1. P-3m1 Ac2O3(01-11)/C2/m As2Te3(001): r²SCAN+rVV10 with HSE06 band edges barrier height for holes going from Ac2O3 to As2Te3 -1.22 eV, barrier height for electrons going from As2Te3 to Ac2O3 3.00 eV